PBEsol predicts that the (110) face of Zr2Pt2AlBi (space group I-42d) (8.9 Å slab) has a surface formation energy of 1.75 J/m2. HSE06 gives a (100) film of PdGa3 (about 8 Å thick, with Cd for the outermost Ga) a work function Φ of 4.12 eV. HSE06 gives Na substituting for Pt in half-Heusler TiPtGe (space group F-43m) (1 in 8) (remark: doubtful: the k-mesh, or the interpolation on it, may be too coarse) a calculated electronic gap between occupied and empty levels of 0.202 eV. HSE06 gives BaCaZn$_{2}$Sn$_{2}$(11$\bar{2}$0) (space group No. 164) (film thickness 4.7 Å) (remark: doubtful) a calculated band-gap energy of 0.35 eV. r²SCAN+SOC gives the (100) surface of SrScP (space group P4/nmm) (10.4 Å film) a surface formation energy of 0.85 J/m2. mBEEF predicts that K$_{2}$LiAgTiS$_{4}$ (space group No. 1) has a median optical transition energy of 5.051 eV. PBEsol gives BaAgZn$_{2}$ (space group No. 166) (remark: without LO-TO splitting) a highest phonon wavenumber at q = 0 (without LO–TO splitting) of 173 cm⁻¹. HSE06 predicts that a $\mathrm{Al_{Ga}}$ center in hexagonal YGaO$_{3}$ (space group No. 185) (substituted fraction x = 1/6) has a calculated width of the largest electronic gap close to E$_{F}$ of 4.858 eV and a calculated electronic gap between occupied and empty levels of 4.858 eV. HSE06 predicts that the (11-20) surface of LiLa2TaO6 (space group R-3) (8.5 Å film) (remark: doubtful: the cells may differ in a second way, such as a distortion that only some of them made, so their differences needn't come from the stated change) has a calculated direct band gap of 5.303 eV. r2SCAN gives Ta$_{4}$NbMo (space group No. 38) a near-Fermi-level density of states (DOS, window half-width ≈ 0.4 eV) of 1.127 states/eV per atom and a mixing energy relative to Nb$_{5}$Mo and Ta$_{5}$Mo in the Cmmm structure of -8.027 meV atom⁻¹. LDA predicts that a $\mathrm{V_{Co}}^{0}$ center in HfCoAl$_{5}$ (space group No. 123) (28 atoms per supercell, pure elements as reference) has a ΔE$_{f}$ of 2.42 eV. PBEsol gives Ag substituting for Sn in Ruddlesden-Popper Ba2SnO4 (space group I4/mmm) (1 in 5) a total spin moment per cell of 1 μ_B and a maximum spin magnetic moment on a single atom of 0.306 μ_B. HSEsol predicts that La$_{4}$Ag$_{2}$O (space group No. 139) has a near-Fermi-level density of states (DOS, window half-width ≈ 0.2 eV) of 0.693 states/eV per atom. HSEsol gives Ta3W2Mo3P8 (space group Pm) a near-Fermi-level density of states (DOS, window half-width ≈ 0.4 eV) of 0.331 states/eV per atom. r2SCAN gives CuZn$_{3}$Ga(010) (space group No. 63) (film thickness 17.2 Å) a surface formation energy of 1.03 J/m2. HSE06 predicts that a $\mathrm{Cl_{O}}$ center (site 3 of 4) in AsNbO$_{4}$ (space group No. 7) (substituted fraction x = 1/16) has a unit cell dimension a of 5.280 Å, a unit cell dimension b of 5.563 Å, a cell length c of 5.833 Å, an average distance from the dopant site to its 2 nearest neighbors of 2.400 Å and a relative change in volume per atom of 7.167 %. PBEsol predicts that a $\mathrm{Cu_{Fe}}$ center in Fe$_{2}$MnSnN (space group No. 123) (substituted fraction x = 1/12) (remark: doubtful) has a near-Fermi-level density of states (DOS, window half-width ≈ 0.4 eV) of 0.916 states/eV per atom, a spin polarization around the Fermi energy of -21.01 %, a total spin moment per cell of 13.98 μ_B and a maximum spin magnetic moment on a single atom of 1.518 μ_B. optPBE-vdW gives a $\mathrm{V_{Co}}^{0}$ center in Co$_{2}$Pt$_{5}$Ni$_{5}$ (space group No. 12) (supercell of 36 atoms) a near-Fermi-level density of states (DOS, window half-width ≈ 0.4 eV) of 1.400 states/eV per atom, a spin polarization around the Fermi energy of -38.48 %, a total spin moment per cell of 23.34 μ_B and a maximum spin magnetic moment on a single atom of 1.920 μ_B. HISS gives RbKNaSb(110) (space group No. 216) (film thickness 5.8 Å) a CBM depth below vacuum of 1.50 eV. PBEsol predicts that a $\mathrm{Li_{Pd}}$ center (4-fold site) in La$_{2}$Pd$_{3}$CuAl$_{4}$ (space group No. 115) (substituted fraction x = 1/12) has a near-Fermi-level density of states (DOS, window half-width ≈ 0.4 eV) of 0.726 states/eV per atom. LDA predicts that the (100) surface of RuPS (space group P21/c) (16.0 Å film) has a calculated direct band gap of 0.664 eV. r²SCAN+rVV10 gives mcbirneyite (Cu$_{3}$V$_{2}$O$_{8}$) a maximum spin magnetic moment on a single atom of 0.688 μ_B. HSE06 gives Hf$_{3}$N$_{4}$ (space group No. 12) a unit cell dimension a of 10.59 Å, a unit cell dimension b of 3.202 Å, a cell length c of 5.635 Å, a density ρ of 10.68 g/cm^3, a mean NN distance of 2.150 Å and a lattice angle β of the conventional cell of 105.6 deg. Experiment gives Hf3N4 (cubic (c-Hf3N4), I-43d) a density of 13.06 g/cm³. HSE06 predicts that CaAu$_{3}$Zn$_{3}$(0001) (space group No. 176) (film thickness 4.2 Å) (remark: doubtful) has a CBM depth below vacuum of 3.38 eV.